First-principles data

At the GGA-PBEsol level, monoclinic ordered In0.3Ga0.3Al0.4Sb (Pm) shows an energy of mixing ΔE_mix (reference states: Ga3Al2Sb5 and In3Al2Sb5, both in space group Cm) of 3.223 meV/atom.